The point defect Vac(Ga) (q = 0) (site 2 of 2) in InGa₂AlSe₆ (R3, no. 146) (periodic cell with 30 atoms) was studied in PBE+D3 (remark: doubtful), where its DOS within ~0.4 eV of EF equals 0.411 states/eV per atom.
Within GGA-PBE, Ti substituting for Nb in Ba3SrNb2O9 (P-3m1) (1 in 4) (remark: doubtful) is found to have a ΔE_sub of 1.57 eV.
The point defect Ge(Al) in wurtzite aluminum nitride (P6₃mc, no. 186) (1 out of 24) was studied in GGA-PBEsol, where its lattice parameter a equals 3.123 Å, its lattice constant c equals 5.011 Å, its mean distance between the dopant and its 4 nearest neighbours equals 2.012 Å and its ΔV/V (per-atom volumes) equals 1.174 %.
B2 ScAg (Pm-3m, no. 221) was studied in optB86b-vdW, where its DOS within ~0.4 eV of EF equals 1.005 states/eV per atom.
hexagonal ZIS (P6₃mc, no. 186) was studied in r2SCAN+D3(BJ), where its lattice parameter a equals 3.873 Å and its lattice constant c equals 24.44 Å. Experimentally, it has a = 3.85, c = 24.68 Å (polytype IIb, 300 K).
Within GGA-PBE, the Mg₃O₂Se(11-20) surface (P-3m1, no. 164) (d_slab = 9.9 Å) is found to have an average distance from each atom to its closest neighbor of 2.124 Å, a film thickness t from the outermost nuclear positions of 10.10 Å and a smallest interatomic separation of 2.012 Å.
Within PBE+D3, a two-dimensional (2D) nanosheet of 1T-SnSSe (2 monolayers) (remark: doubtful) is found to have an electron affinity (EA) of 5.60 eV.
A two-dimensional (2D) nanosheet of WSSe (P-3m1, no. 164) (1-layer slab) was studied in HSE06@PBE (remark: doubtful), where its ionization energy equals 5.95 eV.
The point defect I(Se) (8-fold site) in Cu₃Se₂ (Cmm2, no. 35) (1 out of 12) was studied in PET-OMAD-S (machine-learned potential), where its ΔE_sub equals 0.38 eV.
Sn substituting for Ga in Cu2GaAlO4 (P-3m1) (1 in 4) was studied in MACE-MPA-0+D3(BJ) (machine-learned potential), where its ΔE_sub equals 1.77 eV.
A two-dimensional (2D) nanosheet of CdTiCl₆ was studied in HSE03, where its electron affinity (EA) equals 5.42 eV.
the MoFe₂B₄(001) surface (Immm, no. 71) (d_slab = 12.5 Å) was studied in GGA-PBEsol, where its γ_surf equals 2.77 J/m².
Ba₂TiVS₆ (P-3m1, no. 164) was studied in GGA-PBE, where its total magnetic moment per atom equals 0.02 μB/atom.
Within DFT-LDA, a two-dimensional (2D) nanosheet of Bi₃SbTe₃Se₃ is found to have an ionization energy of 5.44 eV.
The point defect Te(Se) (q = 0) in PtSeTe (P3m1, no. 156) (periodic cell with 27 atoms) was studied in vdW-DF-C09 (remark: doubtful), where its DOS within ~0.4 eV of EF equals 0.337 states/eV per atom.
Within DFT-LDA, the body-centered cubic tantalum(110) surface (d_slab = 4.7 Å) is found to have a DOS within ~0.2 eV of EF of 1.583 states/eV per atom.
The point defect Bi(Ge) (site 2 of 2) in Ge₂SiN₄ (P2₁/m, no. 11) (1 out of 8) was studied in PBE+D3(BJ), where its computed width of the largest electronic gap close to EF equals 1.020 eV and its computed energy of the lowest unoccupied state relative to the highest occupied state equals 0.000 eV.
Within PW91, the (11-20) surface of MoP (P-6m2) (11.2 Å film) is found to have a DOS within ~0.2 eV of EF of 0.727 states/eV per atom.
A neutral Si vacancy (next to 3 Ge and 1 Si) in GeSi3 (P3m1) (36-atom cell) was studied in DFT-LDA (remark: doubtful), where its total magnetic moment per cell equals 0.500 Bohr magnetons and its largest local magnetic moment (spin contribution) equals 0.237 Bohr magnetons.
Within GGA-PBE, the zinc-blende mercury selenide(110) surface (F-43m, no. 216) (d_slab = 4.4 Å) is found to have an ionization energy of 5.40 eV. In the lab, HgSe (F-43m) shows an ionisation energy of 5.8 eV (photoelectric threshold).
Within GGA-PBE, the point defect Vac(O) (q = 0) (site 5 of 5) in triclinic CaGe₂O₅ (pure-element reservoirs, 32-atom supercell) is found to have an E_form of 3.57 eV.
FeCoNi2 (P4mm) was studied in GGA-PBEsol, where its atomic volume equals 10.6 Å³/atom.
Within GGA-PBEsol, the c-boron nitride(110) surface (d_slab = 7.7 Å) is found to have an ionization energy of 6.63 eV.
Within MACE-MPA-0 (machine-learned potential), cadmium tin phosphide (CdSnP₂) (R3m, no. 160) is found to have an isotropic shear modulus μ (Hill approximation) of 14.46 GPa, a Young's modulus (Voigt–Reuss–Hill average) of 39.78 GPa, an elastic tensor component C11 of 79.84 GPa, an elastic tensor component C12 of 51.47 GPa, an elastic tensor component C13 of 31.99 GPa and an elastic tensor component C33 of 87.74 GPa.